crystal & space group & system & theory & remark & result \\
\hline
Ru2Al3 & I4/mmm & Os2Al3-type structure, in tension along [100], other stresses relaxed & DFT-r2SCAN & - & tensile stress (true) at 1% extension 2.73 GPa; tensile stress (true) at 2.5% extension 6.46 GPa; tensile stress (true) at 5% extension 12.1 GPa; tensile stress (true) at 7.5% extension 17.1 GPa; tensile stress (true) at 10% extension 21.2 GPa; tensile stress (true) at 12.5% extension 24.1 GPa \\
aluminum nitride AlN & P6$_3$mc, no. 186 & ordered alloy with silicon at a site fraction x = 1/8 on the nitrogen sublattice, wurtzite phase, neutral Al$_8$N$_7$Si cell with P3m1 symmetry, under uniaxial tensile stress in the [0001] direction & RPBE & - & tensile stress (true) at 10.6% extension 21.0 GPa \\
indium phosphide InP & F$\bar{4}$3m, no. 216 & stretched along [210], otherwise unconstrained & RPBE & - & tensile stress (true) at 15% extension 8.67 GPa; tensile stress (true) at 17.5% extension 9.50 GPa; tensile stress (true) at 20% extension 10.1 GPa; tensile stress (true) at 22.5% extension 10.5 GPa; tensile stress (true) at 25% extension 10.8 GPa; tensile stress (true) at 27.5% extension 10.8 GPa \\
SiO$_2$ & P3$_1$21, no. 152 & α-quartz phase, tensile loading in the [10$\bar{1}$$\bar{1}$] direction, remaining stresses relaxed to zero & RPBE & the indices depend on the axes' setting, which may be turned 180° about c from the usual one & tensile stress (true) at 1% extension 1.06 GPa; tensile stress (true) at 1.75% extension 1.71 GPa \\
Si & Fd$\bar{3}$m, no. 227 & stretched along [100], otherwise unconstrained & DFT-r2SCAN & - & tensile stress (true) at 15% extension 21.3 GPa; tensile stress (true) at 17.5% extension 24.4 GPa; tensile stress (true) at 20% extension 26.9 GPa; tensile stress (true) at 22.5% extension 28.8 GPa; tensile stress (true) at 25% extension 30.1 GPa; tensile stress (true) at 27.5% extension 30.6 GPa \\
TiN & Fm-3m & under a constant hydrostatic pressure of 4 GPa, in tension along [100], other stresses relaxed, stress and strain counted from the hydrostatic state & DFT-PBEsol & - & tensile stress (true) at 1% extension 6.23 GPa; tensile stress (true) at 2.5% extension 14.1 GPa; tensile stress (true) at 5% extension 24.3 GPa; tensile stress (true) at 7.5% extension 31.7 GPa \\
tantalum nitride TaN & P$\bar{6}$m2, no. 187 & structure type WC, [0001] tensile test at a constant 4 GPa confining pressure, otherwise relaxed, stress and strain zeroed after hydrostatic loading & DFT-PBEsol & - & tensile stress (true) at 15% extension 88.2 GPa \\
CoSi2 & Fm-3m & fluorite-type structure, under a constant hydrostatic pressure of 4 GPa, in tension along [111], other stresses relaxed, stress and strain counted from the hydrostatic state & RPBE & - & tensile stress (true) at 10% extension 11.2 GPa; tensile stress (true) at 12.5% extension 15.5 GPa; tensile stress (true) at 15% extension 19.8 GPa; tensile stress (true) at 17.5% extension 23.7 GPa; tensile stress (true) at 20% extension 26.9 GPa; tensile stress (true) at 22.5% extension 29.4 GPa \\
Ir & Fm$\bar{3}$m, no. 225 & relaxed [111] tensile loading at a fixed hydrostatic pressure of −2 GPa, stress and strain measured from equilibrium at that pressure & DFT-r2SCAN & past the first instability in r2SCAN & tensile stress (true) at 7.5% extension 36.3 GPa; tensile stress (true) at 10% extension 43.1 GPa; tensile stress (true) at 12.5% extension 46.9 GPa; tensile stress (true) at 15% extension 48.3 GPa; tensile stress (true) at 17.5% extension 48.6 GPa; tensile stress (true) at 20% extension 48.1 GPa \\
molybdenum silicide MoSi$_2$ & I4/mmm, no. 139 & C11b, uniaxial tension along [100] superimposed on a constant 4 GPa hydrostatic pressure, remaining stresses relaxed, stress and strain zeroed at the hydrostatic state & DFT-PBEsol & past the first instability in r2SCAN & tensile stress (true) at 15% extension 38.4 GPa; tensile stress (true) at 16.2% extension 37.5 GPa; tensile stress (true) at 17.5% extension 35.6 GPa \\
C & Fd$\bar{3}$m, no. 227 & relaxed [100] tensile loading at a fixed hydrostatic pressure of −2 GPa, stress and strain measured from equilibrium at that pressure & DFT-r2SCAN & - & tensile stress (true) at 30% extension 202.0 GPa; tensile stress (true) at 32.5% extension 206.4 GPa; tensile stress (true) at 35% extension 208.9 GPa; tensile stress (true) at 37.5% extension 209.5 GPa; tensile stress (true) at 40% extension 207.3 GPa; tensile stress (true) at 42.5% extension 203.4 GPa \\
intermetallic AuAl$_2$ & Fm$\bar{3}$m, no. 225 & CaF2-type, under uniaxial tensile stress along [100] & DFT-PBEsol & past the first instability in r2SCAN & tensile stress (true) at 17.5% extension 11.8 GPa; tensile stress (true) at 20% extension 13.6 GPa; tensile stress (true) at 22.5% extension 15.2 GPa; tensile stress (true) at 25% extension 16.6 GPa; tensile stress (true) at 27.5% extension 17.9 GPa; tensile stress (true) at 30% extension 19.1 GPa \\
Mo & Im$\bar{3}$m, no. 229 & under uniaxial strain perpendicular to (111), in-plane lattice parameters fixed & DFT-PBEsol & past the first instability in r2SCAN & tensile stress (true) at 33% extension 46.2 GPa; tensile stress (true) at 36% extension 45.8 GPa; tensile stress (true) at 39% extension 45.7 GPa; tensile stress (true) at 42% extension 45.8 GPa; tensile stress (true) at 45% extension 45.8 GPa; tensile stress (true) at 48% extension 45.6 GPa \\
Cu & Fm$\bar{3}$m, no. 225 & under uniaxial strain perpendicular to (111), in-plane lattice parameters fixed & DFT-PBEsol & - & tensile stress (true) at 1.2% extension 3.32 GPa; tensile stress (true) at 3% extension 7.75 GPa; tensile stress (true) at 6% extension 13.8 GPa; tensile stress (true) at 9% extension 18.3 GPa; tensile stress (true) at 12% extension 21.6 GPa; tensile stress (true) at 15% extension 23.8 GPa \\
BAs & F$\bar{4}$3m, no. 216 & stretched along [100], otherwise unconstrained & RPBE & - & tensile stress (true) at 30% extension 45.5 GPa; tensile stress (true) at 32.5% extension 45.5 GPa; tensile stress (true) at 35% extension 44.9 GPa; tensile stress (true) at 37.5% extension 43.8 GPa \\
gallium arsenide GaAs & F$\bar{4}$3m, no. 216 & ordered alloy with carbon at a site fraction x = 1/8 on the gallium sublattice, electrically neutral F$\bar{4}$3m cell of Ga$_7$CAs$_8$, tensile test along [111], fully relaxed apart from the imposed strain & DFT-PBEsol & - & tensile stress (true) at 12.5% extension 7.88 GPa; tensile stress (true) at 13.1% extension 8.15 GPa; tensile stress (true) at 13.8% extension 8.41 GPa; tensile stress (true) at 15% extension 8.91 GPa; tensile stress (true) at 17.5% extension 9.65 GPa; tensile stress (true) at 20% extension 9.95 GPa \\